{"formula": "a-SiO2 (4.1 OH/nm²)", "case": "reaction O-H* + SiH(NMe2)3 → O-SiH(NMe2)2* + HNMe2 (SiH(NMe2)3 = tris(dimethylamino)silane) at a full inhibitor layer of (dimethylamino)trimethylsilane (bound by SiMe3(NMe2) + H* → SiC3H9* + C2H7N; 2.8 per nm²), supercell area of 1.45 nm²", "xc": "HSE06-D3(BJ)//r2SCAN+rVV10", "remark": "not checked against measurements; a higher saddle may lie on the way; an unconfirmed saddle; one patch of a glass that a learned potential made; the slab has a lower form", "ΔE_TS (vs. separated reactants) [eV]": 1.64, "activation barrier from the adsorbed state [eV]": 2.31, "TS energy on the inhibited surface relative to that on the uninhibited surface, each at its best site [eV]": 2.26}